compound, symmetry, functional, reflectivity for light of wavelength 450 nm [%], reflectivity for light of wavelength 550 nm [%], reflectivity for light of wavelength 633 nm [%], reflectivity for light of wavelength 650 nm [%]
MgCuIn2, "P4mm, #99", r²SCAN, 85, 87, 88, 88
LaRhBi2, "I4/mmm, #139", r²SCAN+rVV10, 46, 49, 53, 55
Hf2CP, P63/mmc, r²SCAN, 41, 40, 43, 43
Ag3Sn, "Pmm2, #25", r²SCAN, 68, 74, 74, 73
Zr3PdPt2Zn2Al, "Amm2, #38", r²SCAN, 52, 58, 58, 58
LaCu2Al4Si, "P4/nmm, #129", r²SCAN, 53, 52, 51, 51
SrCa2Cu, "Cmcm, #63", r²SCAN, 57, 73, 74, 73
Y2Ni2Au, P4/mbm, r²SCAN, 55, 58, 59, 59